HfO2 [Pca21], Sr on Hf's site, charge -1, spin 1/2, about C1 symmetry, nucleus: Hf with 7 O at 2.01 to 2.32 Å, 2.08 Å from the atom with the most spin / DFT-HSE06 (remark: this charge is never the stable one; the electron may be partly the host's own; the isotropic part lacks core polarization) / principal ¹⁷⁷Hf hyperfine value (smallest in size) -23.2 MHz / principal ¹⁷⁷Hf hyperfine value (middle in size) -23.8 MHz / principal ¹⁷⁷Hf hyperfine value (largest in size) -26.4 MHz